Simulation summary

GaN (hexagonal, P63mc) with 2.78% Bi occupancy on the N site (1.2×10²¹ cm⁻³) (non-SOC calculation, ordered array of neutral impurities, host at its undoped r2SCAN lattice constants) was studied in HSE06 on r²SCAN geometries (remark: not checked against measurements), where its ratio of doped to pristine conduction band velocity where EF would lie with one electron per dopant, corrected for the array's zone folding equals 0.98, its spectral weight of the unfolded conduction band at the hypothetical EF for n = N_dopant equals 87 %, its Bi-derived fraction of the conduction band (CB) at the nominal Fermi level for one electron per impurity equals 0.8 % and its projected weight of the undoped conduction band on the atom to be replaced, at the level one electron per dopant would reach equals 1.8 %.

ZnO (space group P63mc) with 2.08% Ge occupancy of the Zn sites (8.8×10²⁰ Ge atoms per cm³) (periodically repeated neutral impurity with 3m point symmetry, at the pure host's r2SCAN lattice constants, SOC not included) was studied in LAK on r²SCAN geometries (remark: not checked against measurements), where its band velocity renormalization v/v_undoped at the Fermi surface (corrected for Brillouin-zone folding) equals 0.99, its spectral weight retained by the unfolded band at EF equals 93 %, its projection of the band onto Ge atoms at the Fermi surface equals 2.6 % and its replaced-atom character of the undoped band at the Fermi surface equals 0.9 %.

Within HSE06 on r²SCAN geometries, fluorine-doped cubic SrTiO3 (space group Pm-3m), 2.08% O-site substitution, 1.0×10²¹ cm⁻³ (non-SOC calculation, ordered array of neutral impurities, host at its undoped r2SCAN lattice constants) (remark: not checked against measurements; forms that distort the whole host were lower) is found to have a band velocity renormalization v/v_undoped at the Fermi surface (corrected for Brillouin-zone folding) of 0.99, a spectral weight retained by the unfolded band at EF of 98 %, a projection of the band onto F atoms at the Fermi surface of 0.0 % and a replaced-atom character of the undoped band at the Fermi surface of 0.0 %.

Within DFT (r2SCAN), F-43m BP with [Be_B] = 2.7×10²¹ cm⁻³ (6.25% of B sites) (non-SOC calculation, ordered array of neutral impurities, host at its undoped r2SCAN lattice constants) (remark: not checked against measurements) is found to have a band velocity renormalization v/v_undoped at the Fermi surface (corrected for Brillouin-zone folding) of 0.98, a spectral weight retained by the unfolded band at EF of 81 %, a projection of the band onto Be atoms at the Fermi surface of 5.9 % and a replaced-atom character of the undoped band at the Fermi surface of 2.7 %.

Within TASK on r²SCAN geometries, Tl-doped GaAs (F-43m, 3.4×10²⁰ cm⁻³, 1.56% of Ga sites substituted) (non-SOC calculation, ordered array of neutral impurities, host at its undoped r2SCAN lattice constants) (remark: not checked against measurements) is found to have a ratio of doped to pristine conduction band velocity where EF would lie with one electron per dopant, corrected for the array's zone folding of 0.99, a spectral weight of the unfolded conduction band at the hypothetical EF for n = N_dopant of 98 %, a Tl-derived fraction of the conduction band (CB) at the nominal Fermi level for one electron per impurity of 3.9 % and a projected weight of the undoped conduction band on the atom to be replaced, at the level one electron per dopant would reach of 1.0 %.

α-Ga2O3 (R-3c) with Sb on 3.12% of the Ga sites (1.3×10²¹ cm⁻³) (periodic array of neutral dopants, at the undoped r2SCAN lattice, no spin-orbit coupling) was studied in TASK on r²SCAN geometries (remark: not checked against measurements), where its ratio of doped to pristine conduction band velocity where EF would lie with one electron per dopant, corrected for the array's zone folding equals 0.94, its spectral weight of the unfolded conduction band at the hypothetical EF for n = N_dopant equals 88 %, its Sb-derived fraction of the conduction band (CB) at the nominal Fermi level for one electron per impurity equals 2.1 % and its projected weight of the undoped conduction band on the atom to be replaced, at the level one electron per dopant would reach equals 1.7 %.

R3m-phase InGaZnO4 doped on the In site at Sc/(Sc + In) = 11.1 at.% (1.4×10²¹ Sc atoms/cm³) (Ga and Zn ordered into separate layers, periodic impurities in the neutral charge state, lattice vectors from r2SCAN before doping, SOC off) was studied in DFT (r2SCAN) (remark: not checked against measurements), where its ratio of doped to pristine conduction band velocity where EF would lie with one electron per dopant, corrected for the array's zone folding equals 0.98, its spectral weight of the unfolded conduction band at the hypothetical EF for n = N_dopant equals 97 %, its Sc-derived fraction of the conduction band (CB) at the nominal Fermi level for one electron per impurity equals 0.8 % and its projected weight of the undoped conduction band on the atom to be replaced, at the level one electron per dopant would reach equals 3.0 %.

diamond (Fd-3m) with Sb on 0.781% of the C sites (1.4×10²¹ cm⁻³) (periodic array of neutral dopants, at the undoped r2SCAN lattice, no spin-orbit coupling) was studied in DFT (r2SCAN) (remark: not checked against measurements), where its band velocity renormalization v/v_undoped at the Fermi surface (corrected for Brillouin-zone folding) equals 0.97, its spectral weight retained by the unfolded band at EF equals 76 %, its projection of the band onto Sb atoms at the Fermi surface equals 8.5 % and its replaced-atom character of the undoped band at the Fermi surface equals 0.8 %.

Cl-doped CdTe (F-43m, 9.0×10²⁰ cm⁻³, 6.25% of Te sites substituted) (neutral dopants in a periodic supercell, lattice constants fixed at the undoped r2SCAN+rVV10 values, without SOC) was studied in LAK on r²SCAN geometries (remark: not checked against measurements; the mass is rough, as the band is strongly mixed), where its band velocity renormalization v/v_undoped at the Fermi surface (corrected for Brillouin-zone folding) equals 0.96.

3C-SiC:Zn (F-43m, 1.56% of C sites, [Zn] = 7.6×10²⁰ cm⁻³) (non-SOC calculation, ordered array of neutral impurities, host at its undoped r2SCAN lattice constants) was studied in TASK on r²SCAN geometries (remark: not checked against measurements), where its doped-to-pristine valence band velocity ratio with band folding removed, at the level reached by one hole per dopant equals 0.87, its spectral weight retained by the unfolded valence band at the level one hole per dopant would reach equals 83 %, its Zn character of the VB at the one-hole-per-dopant Fermi level equals 0.5 % and its undoped-host share of the valence band on the replaced atom at the Fermi level for one hole per dopant equals 1.1 %.

R3m-phase InGaZnO4 doped on the In site at Ce/(Ce + In) = 11.1 at.% (1.4×10²¹ Ce atoms/cm³) (Ga and Zn ordered into separate layers, periodic impurities in the neutral charge state, lattice vectors from r2SCAN before doping, SOC off) was studied in DFT (r2SCAN) (remark: not checked against measurements; dopant states pin the Fermi level, so the carrier count is an estimate), where its band velocity relative to the undoped band's (corrected for the array's band folding, conduction band, at the level that 0.5 electrons per dopant would reach) equals 0.97, its spectral weight kept by the unfolded band (conduction band, at the level that 0.5 electrons per dopant would reach) equals 88 %, its share of the band on Ce (conduction band, at the level that 0.5 electrons per dopant would reach) equals 4.8 % and its share of the band on the replaced atom before doping (conduction band, at the level that 0.5 electrons per dopant would reach) equals 3.0 %.

Br-doped γ-InSe (space group R3m), 3.12% Br on the Se sublattice, 5.3×10²⁰ cm⁻³ (bulk layered solid, neutral supercell doping, In-bonded site (3 neighbors) in the +z half of its layer, frozen undoped r2SCAN+rVV10 lattice, site point group 3m, scalar-relativistic (no SOC)) was studied in HSE06 on r²SCAN+rVV10 geometries (remark: not checked against measurements; another form is close in energy, and other methods may prefer it), where its band velocity renormalization v/v_undoped at the Fermi surface (corrected for Brillouin-zone folding) equals 0.98, its spectral weight retained by the unfolded band at EF equals 97 %, its projection of the band onto Br atoms at the Fermi surface equals 3.1 % and its replaced-atom character of the undoped band at the Fermi surface equals 1.2 %.